Simulation summary

## rutile germanium oxide, Ge vacancy, S = 1 center with charge -2, pseudo-C_i symmetry
DD-PBE0 on HSE06 geometries results
total spin population on the Ge atoms: -0.04 electrons
total spin population on the O atoms: 2.04 electrons